Computed values

Ge-O bond rupture in the SiGe-oxide model cluster GeF3-OSiH3 by the F⁻ anion in aqueous media, 3 further explicit waters, etchant at 1 mol/L, associative path by B3LYP-D4/C-PCM (remark: this method missed its lab check) => Gibbs energy change at 25 °C on going from the structure at the foot of the ωB97M-V barrier to the one at its top 46.4 kJ mol⁻¹
(0001) face of beta-Si3N4 carrying 6.0 NH2 sites and 6.0 NH sites per nm², band of the antisymmetric N-H stretch of weakly hydrogen-bonded NH2 bonded to Si (2 modes per cell) at the reacting site before the step N-H* + SiMe2(NMe2)2 → N-SiMe2(NMe2)* + HNMe2, 1.5 nm² cell by r²SCAN+rVV10 => ⟨d⟩ of the stretching bonds 1.011 Å, Cartesian IFC between the bonded atoms in the bond direction 41.8 eV/Å², H-bond contact distance between H and N 2.24 Å
amorphous oxide with a metal composition of In:Ga:Zn = 3:2:1, metal atom (of those within 4 Å) whose 1s level changes most at an O vacancy (charge +2) by r²SCAN ΔSCF (remark: not checked against measurements; a learned potential made the glass) => 1-standard-deviation spread of the In 3d XPS chemical shift over the 4 sites at which that atom is indium 0.21 eV
amorphous In-Ga-Zn oxide (In:Ga:Zn = 1:4:1), O atom (neighbours Ga at 1.78 Å (which has 3 O), Zn at 1.90 Å (4 O), In at 2.24 Å (6 O); 3.06 Å from the defect) at an O vacancy (charge +1; the missing O was bonded to 1 In, 1 Ga and 1 Zn; nearest metals Ga at 1.7 Å, In at 2.0 Å, Zn at 2.5 Å, Ga at 3.2 Å and Ga at 3.5 Å) by HSE06 on r²SCAN geometries (remark: not checked against measurements; a learned potential made the glass; this form is never the stable one in HSE06) => one-third of the trace of the ¹⁷O hyperfine tensor -20.1 MHz, smallest-magnitude principal value of the ¹⁷O hyperfine tensor -6.3 MHz, ¹⁷O hyperfine tensor eigenvalue of second-largest magnitude -6.9 MHz, ¹⁷O HFC tensor principal value of greatest magnitude -47.1 MHz
formation of surface-bound cyclopentadienyl and SiI from adsorbed cyclo[CH(SiI)CHCHCHCH] on the Ni termination of δ-Ni2Si(100) (lattice constants b < a < c) by r²SCAN+rVV10//rev-vdW-DF2 (remark: not checked against measurements; a bond is so stretched that an adsorbate may be little more than its pieces) => energy of reaction with all species adsorbed separately 0.02 eV
hcp Ru(0001) / 11 atomic planes of Ta-terminated WC-type TaN(0001) / hcp Ru(0001) junction, listed from the bottom up, matched at 16:13:16 surface cells, strained by up to 1.4%, each crystal's close-packed rows turned from the last one's by 14° then 14° by LAK + Landauer transport (remark: the same calculation in r2SCAN missed its lab check on sharp joins of pure metals; an idealized interface; tunneling, so only an order of magnitude) => RA 65.7 fΩ m², R̄ 99.1 %, ballistic Landauer conductance per unit area 0.01509 ×10¹⁵ S/m²
BaIn in No. 63, r2SCAN structure, axes c < a < b by HSE06 + Boltzmann transport with a constant mean free path (remark: the same calculation in r2SCAN missed its lab check; the mean Hall coefficient's sign depends on the scattering that is assumed) => low-field Hall coefficient R0 for H ∥ a at T = 295 K 5.96 ×10⁻¹⁰ m³/C, ordinary RH (B ∥ b, B → 0, 295 K) -0.063 ×10⁻¹⁰ m³/C, ordinary Hall coefficient R0 in the low-field limit (T = 295 K, H ∥ c, negative for electrons) -2.86 ×10⁻¹⁰ m³/C, direction-averaged ordinary low-field Hall coefficient RH at 295 K (negative for electrons) 1.01 ×10⁻¹⁰ m³/C
titanium monoaluminide (TiAl) in No. 123, bound F–vacancy pair, with the vacancy on the Al site, by r²SCAN+rVV10 on rescaled r²SCAN geometries (remark: not checked against measurements; run without spin, though r2SCAN would give the crystal moments) => log10 of the vacancy concentration per host atom required to trap 50% of the F at 100 °C -27.9, log10 of the vacancy concentration per host atom required to trap 50% of the F at 400 °C -15.7, log10 of the vacancy concentration per host atom required to trap 50% of the F at 800 °C -10.0
clean m-ZrO2(-111), N atom (bonded to 2 C and Hf, and to Zr of the surface; one of 2 alike) of intact adsorbed HfCp(NMe2)3, coverage 0.75 per nm² by r²SCAN ΔSCF on r²SCAN+rVV10 geometries (remark: not checked against measurements) => N 1s core-level shift (CLS) from the N site with 2 C and one Hf as bonded neighbors in gas-phase Hf(C5H5)(NMe2)3 -0.15 eV, initial-state term of the nitrogen 1s core-level shift (CLS), taking nitrogen bonded to 2 C and Hf in an isolated (C₅H₅)Hf[N(CH₃)₂]₃ molecule as zero 0.96 eV, electronic relaxation component of the N 1s core-electron binding energy (CEBE) shift from N coordinated by 2 C and one Hf in gas-phase (C5H5)Hf[N(CH3)2]3 -1.11 eV
clean W(110) + 4.7 Cl/nm², recoil ejection of Cl from the surface, kick along the outward normal to the Cl atom, which has 3 Cl-W bonds to the surface and is outermost, 0.85 nm² cell at 0 K by RPBE on r²SCAN geometries (remark: the same calculation in r2SCAN missed its lab check on differences between elements' cohesive energies) => unrelaxed removal energy of neutral Cl (all atoms fixed) 3.69 eV
clean Si(001)-2×1 having a lone phosphorus atom in the subsurface position just under the site, reaction SiH2Cl2(g) → SiHCl2* + H* (dissociative adsorption) at the two atoms of one dimer (bare Si and bare Si), 2.36 nm² cell by HSE06-D3(BJ)//r²SCAN+rVV10 (remark: r2SCAN+rVV10 missed its lab check on barriers; its electronic state is in doubt) => energy barrier measured from the adsorbed state 0.20 eV, transition-state energy relative to the separated reactants -0.37 eV, Ea,rev 2.22 eV, max(Ej − Ei) over all states i and later states j of the reaction path 0.20 eV
AlCpI2 adsorbed on Al/Co-terminated CoAl(110) by rev-vdW-DF2 (remark: this method missed its lab check; a bond is so stretched that an adsorbate may be little more than its pieces; close to its periodic image, so may depend on the cell's size) => ΔE_ads (negative for stable adsorption) -4.19 eV, formation energy taking Al(s), CH4(g), HI(g) and H2(g) as the reference states -0.31 eV
a-SiO2, one Kr atom by r²SCAN+rVV10 (remark: not checked against measurements; a learned potential made the glass) => median lowest-site insertion energy E_ins (5 cells, free-gas reference, negative = bound) -0.29 eV, ΔE_sol with ZPE (most stable site, relative to the free gas, < 0 if bound, median of 5 cells) -0.28 eV
a regular Si-O bond near the interface of Al2O3 on Si(001), 0.0 Å into the Si from interface 1, the upper (001) face of Si against Al2O3, total charge 0, reaction: Si-O + H2 → Si-H + H-O by r²SCAN + transition-state theory with a kT/h prefactor (remark: one path at one site in one model; not checked against measurements) => log10 kf (kf in s⁻¹, ZPE-corrected) at 125 °C -17.7, log10 kf (kf in s⁻¹, ZPE-corrected) at 400 °C -4.9, log10 of the ZPE-corrected reverse rate constant in s⁻¹ at 125 °C 7.5, log10 of the ZPE-corrected reverse rate constant in s⁻¹ at 400 °C 9.9
gas-phase reaction RuO4 + Si(NH2)4 → RuO3(NHSi(NH2)3)(OH), second reactant: a molecular model of an amino group; surface modeled: silicon nitride by transition-state theory with Eckart tunneling on PBE0-D3(BJ)//ωB97X-D3(BJ) (remark: not checked against measurements; spin-contaminated; part of the path wasn't followed, so the barrier may be higher) => base-10 logarithm of the limiting high-pressure rate constant k∞ in cm³ molecule⁻¹ s⁻¹ at 100 °C -29.5, base-10 logarithm of the limiting high-pressure rate constant k∞ in cm³ molecule⁻¹ s⁻¹ at 200 °C -26.2, base-10 logarithm of the limiting high-pressure rate constant k∞ in cm³ molecule⁻¹ s⁻¹ at 300 °C -24.0, base-10 logarithm of the limiting high-pressure rate constant k∞ in cm³ molecule⁻¹ s⁻¹ at 400 °C -22.4
scandium trialuminide (Al3Sc) in No. 221, suspended (100)-oriented film, 1.02 nm in thickness,, 5 atomic layers, both faces Al-terminated, with 6 Cl atoms/nm² adsorbed in an ordered layer on the top face by r2SCAN meta-GGA (remark: this method missed its lab check on elements' work functions) => electron work function W, mean of the top and bottom sides 4.22 eV
monoclinic hafnium(IV) oxide, substitutional Ta on the Hf site adjacent to substitutional Si on the Hf site, charge +1, C1 symmetry by r2SCAN meta-GGA => average distance between the defect Si atom and 3 neighboring O atoms 1.665 Å, total spin magnetic moment 0 μB
an O vacancy with added 2 F near the interface of amorphous Al2O3 on amorphous InGaZn4O7, 2.2 Å into the amorphous InGaZn4O7 from interface 1 by HSE06 hybrid DFT (remark: one site in one model; not checked against measurements) => energy required to remove 2 F as free atoms, with the charge staying at 0 9.02 eV, total energy gain from adding 2 free F atoms, with the Fermi level at the bottom of the conduction band of amorphous InGaZn4O7 9.02 eV
P42/nmc Hf0.75Zr0.25O2 containing 4.69% uncompensated V_O per O site, stress-free, one quasi-random Hf24Zr8O61 cell by DFT-LDA (remark: the same calculation in r2SCAN+rVV10 missed its lab check) => energy difference from the polar Pca2_1 phase, E − E(Pca2_1) 44.1 meV per formula unit
underdense amorphous InGaZnO4 of density 5.53 g/cm³, O atom (bonded to 2 Ga and 1 Zn; 2.57 Å from the defect) at interstitial H (charge -1; as H on metal; nearest metals Zn at 1.7 Å, Ga at 1.8 Å, Zn at 2.2 Å, Ga at 2.9 Å and Ga at 3.1 Å) by LAK on r²SCAN geometries (remark: such values missed their lab check; a learned potential made the glass; usually not the lowest form at this charge) => ¹⁷O quadrupole coupling C_Q (eQV_zz/h) 4.06 MHz
amorphous oxide with a metal composition of In:Ga:Zn = 1:2:1, O atom (bonded to 1 In and 2 Ga; 3.41 Å from the defect) at interstitial H (charge -1; as a hydroxyl; nearest metals Ga at 2.5 Å, Ga at 2.6 Å, Zn at 2.6 Å, In at 2.8 Å and Ga at 2.8 Å) by r2SCAN meta-GGA (remark: such values missed their lab check; a learned potential made the glass; it may ionize in a larger cell; metals trap two of the electrons, and in HSE06 such forms are almost never as stable as charge +1) => ¹⁷O quadrupole coupling C_Q (eQV_zz/h) -3.92 MHz, electric field gradient asymmetry parameter 0.29
BCl3 adsorbed on hydroxylated wurtzite ZnO(0001), with 5.6 bridging OH per nm², coverage 0.92 per nm², intact by rev-vdW-DF2//r²SCAN+rVV10 (remark: not checked against measurements; the slab has an unscreened polarization field; at best metastable, as a reacted form is lower in r2SCAN+rVV10; a bond of the surface opens) => binding energy to the surface (negative if bound) -2.50 eV
isolated F⁰–Xe⁰ atom pair, lowest electronic state found by scalar-relativistic r²SCAN => splitting between the two lowest-energy electron configurations found (R = 0.3 Å) 0.57 eV, splitting between the two lowest-energy electron configurations found (R = 0.4 Å) 0.01 eV, splitting between the two lowest-energy electron configurations found (R = 0.45 Å) 0.03 eV, splitting between the two lowest-energy electron configurations found (R = 0.5 Å) 0.34 eV
elemental ruthenium (Ru) in No. 194, under a constant hydrostatic pressure of 8 GPa, in tension along [0001], other stresses relaxed, stress and strain counted from the hydrostatic state by r2SCAN meta-GGA => strain enthalpy at 1% tensile strain 2.5 meV per atom, strain enthalpy at 2.5% tensile strain 15.6 meV per atom, strain enthalpy at 5% tensile strain 59.5 meV per atom, strain enthalpy at 7.5% tensile strain 127.5 meV per atom
reaction Ru(Me-amd)2* + H* → Ru(Me-amd)* + HMe-amd* on Ru/Si-terminated CsCl-type RuSi(110), HMe-amd: N,N'-dimethylacetamidine, Me-amd: N,N'-dimethylacetamidinate by r²SCAN+rVV10//rev-vdW-DF2 (remark: the same calculation in rev-vdW-DF2 missed its lab check; the barrier may be far too high, as the path may not begin at the reactant's lowest pose; DFT didn't follow the whole path) => ΔE‡ from the separately adsorbed reactants 2.21 eV
amorphous Al2O3 with 7.2 OH/nm², reaction [C2H3O2]* + MoOF4 → F* + [C2H3O2]MoOF3* at a full inhibitor layer of acetic acid (bound by AcOH + OH* → C2H3O2* + H2O; 5.4 per nm²), less one molecule per cell,, 1.11 nm² cell, gas at 10 Pa by transition-state theory on HSE06-D3(BJ)//r²SCAN+rVV10 (remark: not checked against measurements; an unconfirmed saddle; in the adsorbed product the ligand only bridges to the surface; one patch of a glass that a learned potential made; the product can fall back, so it assumes a further step that takes 1 s; the reference layer relaxed to a lower form; the slab has a lower form; with estimated vibrations) => log10(r_net / s⁻¹) per site at 250 °C, competing reactions neglected -7.0, log10(r_net / s⁻¹) per site at 400 °C, competing reactions neglected -8.6, log10(r_net / s⁻¹) per site at 550 °C, competing reactions neglected -9.6
wurtzite CoO(0001) with 5.7 bridging OH per nm² (a model of cobalt's native oxide), reaction O-H* + RuCp2 → O-Ru(C5H5)* + CpH (RuCp2 = bis(cyclopentadienyl)ruthenium), 1.40 nm² cell, gas at 10 Pa by transition-state theory on HSE06-D3(BJ)//r²SCAN+rVV10 (remark: r2SCAN+rVV10 missed its lab check on sticking probabilities; with estimated vibrations) => log k (base 10, k in s⁻¹) for the surface reaction from the adsorbed state at 250 °C -7.7
4H-carborundum in No. 186, C monovacancy adjacent to substitutional P on the C site, 4H polytype, charge +2, spin 1/2, on the quasi-cubic site of C and the quasi-cubic site of C, about C1 symmetry, nucleus: Si with 3 C at 1.83 to 1.87 Å, with the most spin by PBEsol on HSE06 geometries => net spin within the atom's Voronoi cell 0.179 electrons
trigonal tellurium, substitutional Ge atom by r²SCAN+rVV10 => nearest-neighbor Ge-Te distance (charge state -2) 2.76 Å, Ge dopant offset from the lattice site at q = -2 0.15 Å
PH3 adsorbed on Ni/Si-terminated NiSi(111) by rev-vdW-DF2 (remark: this method missed its lab check) => ΔE_ads (negative for stable adsorption) -0.82 eV
YAl3N4 in No. 8, substitutional Sn on the Y site, an ordered alloy, with the pure elements as reservoirs by rev-vdW-DF2 with HSE06 band edges (remark: not checked against measurements) => formation energy for EF in the middle of the band gap 2.11 eV, stable charge state q at midgap EF 1 e
Al(001)/w-AlN(0001)/Al(001) capacitor in short circuit, 8 cation planes thick, fcc Al strained to fit the film, abrupt single-domain model, planes counted from the interface that the polarization points away from by r²SCAN+rVV10 (remark: not checked against measurements; an electrode reconstructed) => DOS at the Fermi level in cation layer 1 0.0024 per eV per cation, DOS at the Fermi level in cation layer 2 0.00025 per eV per cation, DOS at the Fermi level in cation layer 3 2.9e-05 per eV per cation, DOS at the Fermi level in cation layer 4 7.5e-06 per eV per cation, DOS at the Fermi level in cation layer 5 1.8e-05 per eV per cation, DOS at the Fermi level in cation layer 6 0.00033 per eV per cation